DFT results

Calculations on a 2D slab of Sb$_{2}$STe$_{2}$ (-1.2% biaxial strain in its plane) with DFT-PBE yield a CBM depth below vacuum of 4.29 eV.
With DFT-PBE, we obtain for a sheet of SnO (+2.25% uniaxial strain in its plane, at right angles to a shortest lattice vector) a CBM depth below vacuum of 2.35 eV.
Calculations on a 2D slab of ZrSnS$_{4}$ with DFT-PBEsol yield a CBM depth below vacuum of 6.29 eV.
With HSE06@PBE, we obtain for a 2D slab of ordered GaSe$_{0.25}$S$_{0.75}$ (-0.8% uniaxial strain in its plane, at right angles to a shortest lattice vector) (remark: doubtful) a CBM depth below vacuum of 3.45 eV.
Calculations on a 2D slab of Y$_{2}$Sb$_{4}$Te$_{9}$ (on the lattice of Bi2Sb4Te9) with DFT-r2SCAN yield a CBM depth below vacuum of 4.18 eV.
With HSE06@PBE, we obtain for a 2D slab of ZrNBr (zirconium nitride bromide) a CBM depth below vacuum of 4.04 eV.
Calculations on a 2D slab of ordered W$_{0.5}$Mo$_{0.5}$S$_{2}$ with optB88-vdW yield a CBM depth below vacuum of 4.38 eV.
With DFT-r2SCAN, we obtain for a 2D slab of WSe$_{2}$ (tungsten diselenide) (on the lattice of WS2) a CBM depth below vacuum of 3.55 eV.
With r2SCAN+rVV10, we obtain for a 2D slab of ordered Ta$_{0.5}$Nb$_{0.5}$SeSI$_{2}$ a CBM depth below vacuum of 3.70 eV.
With DFT-PBEsol, we obtain for a 2D slab of BN (boron nitride) a CBM depth below vacuum of 1.25 eV.
Calculations on a 2D slab of CrMoO$_{6}$ (+1% biaxial strain in its plane) with DFT-r2SCAN (remark: doubtful) yield a CBM depth below vacuum of 7.83 eV.
With DFT-PBE, we obtain for a two-dimensional structure of AlCl₃ (aluminum trichloride) (+1% in-plane biaxial strain) a CBM depth below vacuum of 2.52 eV.